Computed values

DFT-LDA run on Yb-doped polar orthorhombic ZrO2 (Pca2₁) with Yb on 6.25% of cation sites and charge-compensating vacancies on 1.56% of O sites, stress-free, one quasi-random Zr30Yb2O63 cell, uniform polarization reversal with the polar and spacer layers swapping roles (remark: not checked against measurements) finished: transition-state energy for polarization switching, relative to the initial polar state = 30.1 meV per formula unit, ΔE between final and initial polarization states, E_final − E_initial, with dopants kept on their original sites = 15.7 meV per formula unit, Ps along c (ΔP/2) = 50.6 μC/cm2
DFT-LDA run on wurtzite AlN co-doped with Mg (8.33% of cation sites) and Si (8.33% of cation sites), stress-free, one quasi-random Al40Mg4Si4N48 cell, uniform polarization reversal through the layered hexagonal structure (remark: not checked against measurements) finished: transition-state energy for polarization switching, relative to the initial polar state = 185.3 meV per formula unit, ΔE between final and initial polarization states, E_final − E_initial, with dopants kept on their original sites = 2.0 meV per formula unit, Ps along c (ΔP/2) = 136.2 μC/cm2